Within HSE06, In substituting for Ca in CaAg2Se2 (P-3m1) (1 in 6) (remark: doubtful: it includes the strain energy of another functional's geometry) is found to have a ΔE_sub of 3.9 eV.

CaCoNi2Ga4 (R-3m) was studied in AM05, where its DOS near EF (about ±0.2 eV) equals 0.545 states/eV per atom.

In_Pd (site 2 of 4) in Y2Pd9Te (P4/mmm) (1/36 substitution) was studied in PBEsol, where its DOS near EF (about ±0.4 eV) equals 0.427 states/eV per atom.

Within PET-OMAD-S (machine-learned potential), a neutral As vacancy in La6Sb3As2Te (C2/m) (36-atom cell, from the pure elements) is found to have a formation enthalpy of 2.6 eV.

Ca_Na in NaLi2LaBi2 (C2/m) (1/4 substitution) was studied in HSE06, where its calculated largest energy gap near the Fermi level equals 0.272 eV and its calculated E_gap (HOMO-LUMO) equals 0.000 eV.

Within r²SCAN+rVV10, Si substituting for N in VNCl4 (P-1) (1 in 6) (remark: doubtful: differences from other cells or methods may come from unequal k-meshes, smearings or other settings) is found to have a maximum site-projected spin moment of 1.877 μB.

A 2D form of ScSbSe2Te (Cm) (1 monolayer) was studied in LDA, where its directional harmonic mean hole mass ⟨1/mh*⟩⁻¹ equals 0.476 mₑ.

The (100) surface of SrAgCu (I-4m2) (6.4 Å film) was studied in r2SCAN, where its work function φ equals 3.4 eV.

Within r²SCAN+D4, Rb2TeO2F4 (I4/m) (remark: doubtful) is found to have a directional harmonic mean hole mass ⟨1/mh*⟩⁻¹ of 5.651 mₑ.

Within r²SCAN+SOC, Hg substituting for Al in Rh2CuAl (P4/mmm) (1 in 8) is found to have a ΔE_sub of 3.2 eV.

Pb_Sc in BaSc2O4 (I4_1/amd) (1/8 substitution) was studied in r²SCAN+rVV10, where its ΔE_sub equals 7.2 eV.

Within PBEsol, V_Si⁰ (site 2 of 7) in ordered Sn0.25Ge0.3125Si0.4375 (P3m1) (48-atom simulation cell) (remark: doubtful: the moment doesn't fit the electron count, so bands are partly filled on this k-mesh) is found to have a total spin magnetic moment of the cell of 0.743 μB and a maximum site-projected spin moment of 0.083 μB.

A neutral Ag vacancy in V2AgO6 (P-1) (36-atom cell) was studied in PBEsol, where its total spin magnetic moment of the cell equals 1 μB and its maximum site-projected spin moment equals 0.197 μB.

Re substituting for In (site 1 of 2) in epsilon-InSe (P-6m2) (25% Re) was studied in DD-r²SCANH (remark: doubtful: the moment doesn't fit the electron count, so bands are partly filled on this k-mesh), where its calculated E_gap (HOMO-LUMO) equals 0.000 eV, its total spin magnetic moment of the cell equals 0.875 μB and its maximum site-projected spin moment equals 0.636 μB.

Within HSE06, V_In⁰ (site 4 of 4) in ordered In0.5Ga0.125Al0.375P (Pm) (32-atom supercell, referenced to the pure elements) (remark: doubtful: it includes the strain energy of another functional's geometry) is found to have a formation enthalpy of 5.0 eV.

Ca5Ir3O12 (P-62m) was studied in PBEsol, where its E_f equals -2.0 eV/atom.

Within r2SCAN, Hf4SbAs (Cmcm) is found to have a DOS near EF (about ±0.4 eV) of 0.536 states/eV per atom and an E_mix (ref. Hf2As and Hf2Sb, both I4/mmm) of 38.28 meV atom⁻¹.

Sn_Al (site 2 of 2) in ScAl2B3N6 (Cm) (1/6 substitution) was studied in r2SCAN, where its ΔE_sub equals 6.4 eV.

Si_Ge⁰ in ordered ZnGe0.5Si0.5N2 (I-42m) (40-atom supercell, referenced to the pure elements) was studied in HSE06, where its formation enthalpy equals -2.2 eV.

MgPb4Se5 (C2/m) was studied in HSE06, where its calculated Eg equals 1.0 eV.

Within MACE-MPA-0 (machine-learned potential), Mo_W in WFePt2 (P4/mmm) (1/8 substitution) is found to have a ΔE_sub of -0.3 eV.

Within HSE06, Zr3Nb2N5 (C2/m) is found to have a DOS near EF (about ±0.2 eV) of 0.251 states/eV per atom.

In_i⁰ in ordered Ag3In0.5Al0.5 (R-3) (32-atom supercell, referenced to the pure elements) was studied in PET-OMat-S (machine-learned potential), where its formation enthalpy equals -0.1 eV.

A neutral O vacancy in a sheet of AlOCl (24-atom cell) was studied in r2SCAN, where its CBM depth below vacuum equals 3.9 eV.